Crystal & Symmetry & Case & Functional & Result \\
\hline
VPd3 & Pm-3m, #221 & (111) slab & r2SCAN & E_vac − EF 4.7 eV \\
Zr6FeAl2 & P-62m, #189 & - & r²SCAN+rVV10 & ρ 6.03 g/cm3; E_hull (compound itself excluded from the hull) 43 meV atom⁻¹; energy of cohesion 5.63 eV atom⁻¹; DOS(EF) 0.98 per eV per atom \\
Ag2MgSiTe4 & I-42m, #121 & substitutional Fe on the Si site & r²SCAN+rVV10, against HSE06's band edges & donor ionization energy 1.39 eV; acceptor charge transition level referenced to the VBM 0.43 eV; ionisation energy of the defect's deepest level with respect to the closer band edge 0.43 eV; defect luminescence band maximum 0.94 eV; classical energy barrier to non-radiative capture at the defect 3.71 eV \\
Gd2MgO4 & Pnma, #62 & - & r2SCAN & volume per atom 13 A^3/atom \\
GeNbSe6 & P-1, #2 & - & r²SCAN+rVV10 & interlayer slip barrier per unit area 4.62 meV/Å²; barrier height for layer gliding (at the higher-barrier gap where there are two) 4.62 meV/Å² \\
SnSO4 & P-1 & - & r²SCAN+rVV10 & compression modulus 29 GPa \\
NaLi23Nb8O32 & Cm & - & HSE06 & volume per atom 9 A^3/atom \\
Fe7Al12 & P-1, #2 & (01-2) slab & r2SCAN & E_vac − EF 4.3 eV \\
KNbTeO6 & P-31c, #163 & - & a search for hops corrected in HSE06 (with a learned potential, which alone relaxed some or all structures) & HSE06 migration barrier of interstitial Cu along the lowest-energy path 0.372 eV \\
Al2BiP & I-42d, #122 & substitutional Ni on the Al site & the study of a defect (r²SCAN+rVV10, against HSE06's band edges) & mid-gap defect formation energy in the most favourable chemical-potential limit 3.08 eV \\
ordered InTe0.5S2.5 & P1, #1 & - & HSE06 & calculated band-gap energy 2.6 eV \\
Sb8Te9 & R-3m & - & r2SCAN & modulus of elasticity in shear 15 GPa; Young's modulus 38 GPa \\